{"formula": "ScTeSe", "sg": "Cmcm", "xc": "LDA", "density of states within about 0.2 eV of the Fermi level [states/eV per atom]": 0.303}
{"formula": "MnGa3 intermetallic", "sg": "P42/mnm", "xc": "GGA-PBEsol", "formation energy [eV per atom]": -0.19}
{"formula": "damiaoite (In2Pt)", "case": "vanadium at the platinum position, 1 in every 8 substituted", "xc": "r²SCAN+D3(BJ)-ATM", "density of states within about 0.4 eV of the Fermi level [states/eV per atom]": 0.415, "spin polarisation near the Fermi level [%]": -0.72, "net spin moment of the cell [μB]": 2.752, "largest spin moment on one atom [μB]": 2.596}
{"formula": "La2Ni4GaSi3", "sg": "P-4m2", "case": "neutral Ga-on-Ni antisite (site 2 of 3), 30-atom cell", "xc": "LDA", "density of states within about 0.4 eV of the Fermi level [states/eV per atom]": 0.628}
{"formula": "BaAg2Al intermetallic", "sg": "P63/mmc", "case": "(10-10) slab, t_film = 7.9 Å", "xc": "r²SCAN", "surface energy [J/m²]": 0.90}
{"formula": "titanium carbide Ti8C5", "sg": "R-3m", "case": "tantalum at the titanium position (TaTi) (3-fold site), 1 in every 16 substituted", "xc": "GGA-PBEsol", "density of states within about 0.4 eV of the Fermi level [states/eV per atom]": 0.459}
{"formula": "hafnium zirconium tantalum selenide HfZrTaSe6", "sg": "P3m1", "case": "niobium at the tantalum position (NbTa), 1 in every 4 substituted", "xc": "MACE-MPA-0 (machine-learned potential)", "remark": "doubtful: it includes the strain energy of another functional's geometry", "substitution energy [eV]": -0.12}
{"formula": "Ca2CdSb2", "sg": "Cmc21", "case": "(010) surface, 8.6 Å film", "xc": "PBEsol+D3(BJ)", "remark": "doubtful: it includes the strain energy of another functional's geometry", "surface energy [J/m²]": 0.85}
{"formula": "(100)-oriented OsCs2Cl5Br surface", "sg": "I4mm", "case": "t_film = 3.6 Å", "xc": "HSE", "magnetic moment [μB per atom]": 0.22}
{"formula": "Ti4N5", "sg": "I4/m", "case": "(100) surface, 6.6 Å film", "xc": "r²SCAN", "work function [eV]": 3.11}
{"formula": "AlGa4P3As2", "sg": "F222", "xc": "M06-2X", "theoretical band gap [eV]": 4.11}
{"formula": "Sn2GeSiO8", "sg": "P2/m", "xc": "r²SCAN", "density [g/cm³]": 6.287, "mean distance to the nearest neighbour [Å]": 1.876, "lattice constant a [Å]": 4.531, "lattice constant b [Å]": 2.995, "lattice constant c [Å]": 9.074, "β of the conventional cell [°]": 91.33}
{"formula": "CaMg2Cu2", "sg": "I4/mmm", "case": "(100) surface, 8.3 Å film", "xc": "OFR2", "remark": "doubtful: it includes the strain energy of another functional's geometry", "surface energy [J/m²]": 0.89}
{"formula": "YPd2Ga intermetallic", "sg": "Pnma", "case": "(100) slab, t_film = 10.9 Å", "xc": "GGA-PBEsol", "theoretical band gap [eV]": 0.00}
{"formula": "Pb4AsI5", "sg": "P-1", "case": "neutral lead antisite on the iodine site (PbI) (site 1 of 3), 30-atom simulation cell, with respect to the elemental phases", "xc": "r²SCAN+rVV10", "remark": "doubtful", "formation energy [eV]": 3.03}
{"formula": "(10-10)-oriented ordered Si0.5Sn0.5 surface", "sg": "P-3m1", "case": "film thickness: 11.0 Å, termination: H", "xc": "LDA", "ionization energy [eV]": 4.54}
{"formula": "Cs2IrFCl5", "sg": "I4mm", "case": "(100) surface, 7.1 Å film", "xc": "HSE03", "largest spin moment on one atom [μB]": 0.583}
{"formula": "Rh2Pt3 intermetallic", "sg": "I4/mmm", "case": "(110) slab, t_film = 5.8 Å", "xc": "BEEF-vdW", "theoretical band gap [eV]": 0.00}
{"formula": "InBa3Se4Cl", "sg": "I4/mcm", "case": "neutral lithium in an interstitial position (Li_i), 36-atom simulation cell, with respect to the elemental phases", "xc": "HSE", "remark": "doubtful: it includes the strain energy of another functional's geometry", "formation energy [eV]": 0.50}
{"formula": "Ca2Pt3PdAl4 intermetallic", "sg": "P-4m2", "case": "iridium at the platinum position (IrPt) (4-fold site), 1 in every 12 substituted", "xc": "r²SCAN+SOC", "remark": "doubtful: it includes the strain energy of another functional's geometry", "substitution energy [eV]": 0.52}
{"formula": "MnRh4NiGa2 intermetallic", "sg": "P4/mmm", "case": "neutral vacant gallium site (VGa) (site 2 of 2), simulation box of 32 atoms", "xc": "PBEsol+DMFT", "largest lasting moment of a d shell in the paramagnet [μB]": 3.761, "largest instantaneous moment of a d shell [μB]": 3.903}
{"formula": "vanadium diselenide (VSe2)", "sg": "P63/mmc", "case": "2D form, 1-layer slab", "xc": "r²SCAN+D3(BJ)", "mean distance to the nearest neighbour [Å]": 2.492, "height between the outermost atoms [Å]": 3.079, "lattice constant a [Å]": 3.394}
{"formula": "MnRh4CuGa2 intermetallic", "sg": "P4/mmm", "case": "neutral copper antisite on the manganese site (CuMn), simulation box of 32 atoms", "xc": "r²SCAN", "remark": "not the ground state", "density of states within about 0.4 eV of the Fermi level [states/eV per atom]": 0.728, "spin polarisation near the Fermi level [%]": 12.49, "net spin moment of the cell [μB]": 14.24, "largest spin moment on one atom [μB]": 3.920}
{"formula": "CaMgAu2 intermetallic", "sg": "R-3m", "case": "(11-20) slab, t_film = 11.6 Å", "xc": "GGA-PBEsol", "surface energy [J/m²]": 0.90}